Calculated properties

At the r²SCAN+rVV10 level, ordered Ge0.5Si0.5Te [R3m] shows a ΔH_f of 0.10 eV atom⁻¹.
According to r²SCAN, Mn2ReB [Cmcm] has a ΔH_f of -0.25 eV atom⁻¹.
At the r²SCAN level, NiCoTaTi [F-43m] shows a ΔH_f of -0.23 eV atom⁻¹.
According to r²SCAN+rVV10, Nb2ZrSbTe6 [I4/mmm] has a ΔH_f of -0.59 eV atom⁻¹.
According to r²SCAN+rVV10, Tl3CsBr4 [Pm-3m] has a ΔH_f of -1.17 eV atom⁻¹.
At the r²SCAN level, 9R Li [R-3m] shows a ΔH_f of 0.00 eV atom⁻¹.
According to r²SCAN, Gd5Sc3O12 [P-1] has a ΔH_f of -3.74 eV atom⁻¹.
At the r²SCAN+rVV10 level, Mo4C15O4N3Cl8 [Amm2] shows a ΔH_f of -0.65 eV atom⁻¹.
At the r²SCAN+rVV10 level, In4Rh3Ru [R3] shows a ΔH_f of -0.25 eV atom⁻¹.
At the r²SCAN level, GaPSe4 [I-4] shows a ΔH_f of -0.37 eV atom⁻¹.
According to HSE, Ir5Ag3S9 [P-31m] has a ΔH_f of -0.46 eV atom⁻¹.
At the r²SCANh level, Ti2BaO3F4 [C2/m] shows a ΔH_f of -3.73 eV atom⁻¹.
According to r²SCAN, SnPtRuZrHfTe [Pmm2] has a ΔH_f of -0.88 eV atom⁻¹.
At the r²SCAN level, AgGeTaO5 [C2/c] shows a ΔH_f of -2.07 eV atom⁻¹.
At the rev-vdW-DF2 level, Ag3Br [Pmma] shows a ΔH_f of -0.11 eV atom⁻¹.
According to HSE, Be2W2SiC4 [P3m1] has a ΔH_f of 0.05 eV atom⁻¹.